## TaOCl2 (C2/m, no. 12)
r2SCAN+rVV10 shifted to the HSE06 gap results
n(0): 2.22
ε_inf: 4.95
real part of the complex refractive index at 589 nm: 2.38
optical birefringence (λ → ∞): 0.420
589 nm birefringence: 0.573
direct-transition absorption onset at α = 1 × 10⁴ cm⁻¹: 2.12 eV